δ-Ni3Sb, r2SCAN structure, axes a < c < b by LAK → areal ballistic conductance for transport normal to the (111) plane 0.900 ×10¹⁵ S/m²
Pca2_1 ZrO2 (010) slab in vacuum (6 cation layers), polar axis c, with 1 × (O replaced by NH) on each face per 27 Å² cell by HSE06 on r2SCAN+rVV10 geometries (remark: this method missed its lab check; sensitive to the arrangement of H; the k-mesh can miss a band edge) → ionisation energy I from bulk E_v (mean of top and bottom faces) 7.56 eV
surface-fluorinated MgO(111) with an initial bridging F density of 13.1 nm⁻² and 2 additional F in place of each of 2.2 O per nm², removal of one surface atom as MgF2(g), 0.92 nm² cell by rev-vdW-DF2//r2SCAN+rVV10 (remark: not checked against measurements; a rebuilt layer, which a real surface needn't reach; an upper bound) → energy required for removal at the least strongly held site found, any ligands being taken from the surface 3.20 eV
bare W(110) surface, reaction Mo(cht)(CO)3 → C10H7MoO3* + H* (by C-H scission; Mo(cht)(CO)3 = tricarbonyl(cycloheptatriene)molybdenum), 1.13 nm² cell by RPBE//r2SCAN+rVV10 (remark: r2SCAN+rVV10 missed its lab check on barriers; the adsorbed molecule has a nearly broken bond) → energy barrier with respect to the adsorbed state 0.56 eV
isolated Ge⁰–Ag⁰ atom pair, lowest electronic state found, relative to the separate atoms by scalar-relativistic LDA (remark: not checked against measurements) → interatomic potential energy U(r) at r = 0.7 Å 691.3 eV, interatomic potential energy U(r) at r = 0.8 Å 424.7 eV, interatomic potential energy U(r) at r = 0.9 Å 266.7 eV, interatomic potential energy U(r) at r = 1 Å 166.5 eV, interatomic potential energy U(r) at r = 1.1 Å 102.3 eV, interatomic potential energy U(r) at r = 1.2 Å 62.88 eV
AlH2(dmap) adsorbed on Cu(111), dmap: 1-dimethylamino-2-propoxide by detailed balance with unit sticking on r2SCAN+rVV10//rev-vdW-DF2 (remark: the same calculation in rev-vdW-DF2 missed its lab check on binding energies; some starts fell apart, so it may be short-lived) → log10 k_des(200 °C) in s⁻¹ -4.4, log10 k_des(300 °C) in s⁻¹ -0.6, log10 k_des(400 °C) in s⁻¹ 2.0
Ru (P63/mmc), randomly placed Si atoms on Ru sites, 6.2 per 100 lattice sites by PBEsol → typical Si–Si nearest-neighbor distance 3.61 Å, typical distance d(Si–Ru) to the closest Ru atom 2.60 Å, typical Ru–Ru nearest-neighbor distance 2.60 Å
clean TiN(100) surface, reaction Ru(tmm)(CO)3 → Ru(tmm)(CO)2* + CO* (Ru(tmm)(CO)3 = tricarbonyl(trimethylenemethane)ruthenium) at a full inhibitor layer of pivalic acid (bound by tBuCOOH → C5H9O2* + ½ H2; 3.9 per nm²), 1.78 nm² cell by rev-vdW-DF2//r2SCAN+rVV10 (remark: not checked against measurements; from a constrained structure, not a true saddle; the reference layer relaxed to a lower form) → TS energy relative to separated reactants 5.87 eV, ΔE_TS = E_TS(with inhibitor) − E_TS(without inhibitor), best site on each surface 6.17 eV
phosphosilicate glass (PSG) with P:Si = 1:8 (Si32P4O74 model), reaction Si-O + HBr → Si-Br + H-O of one molecule with one Si-O bond, at one 1.61 Å bond picked as typical, with the attacked Si bonded to 4 O, and the leaving O to 2 Si at an angle of 162° to the bond by r2SCAN+rVV10 (remark: the glass is a bond-switching model; the attacked bond doesn't fully break) → change in zero-point energy from the isolated gas molecule and empty glass to the transition state 0.12 eV, ZPE correction to ΔE_rxn (relative to the separated gas molecule and glass) 0.14 eV
wurtzite GaN with Zn on 16.7% of the cation sites and Sn on 16.7% of the cation sites, stress-free, one quasi-random Ga32Zn8Sn8N48 cell by r2SCAN+rVV10 (remark: not checked against measurements) → ε_11^S (static, ⊥ c) 10.96, clamped static relative permittivity along the c axis 12.15
HfBr4 adsorbed on amorphous Al2O3 with 7.2 OH per nm², coverage 0.90 per nm², intact by r2SCAN+rVV10 (remark: not checked against measurements; one small patch, and a learned potential made the glass; the surface is metastable, as it has a lower form; a bond of the surface opens) → adsorption energy (negative if bound) -2.47 eV
layered hexagonal (held flat) GaN with Zn on 4.17% of the cation sites and Ta on 2.08% of the cation sites, stress-free, one quasi-random Ga45Zn2TaN48 cell by r2SCAN+rVV10 (remark: not checked against measurements) → a lattice parameter 3.308 Å, unit-cell parameter c 4.717 Å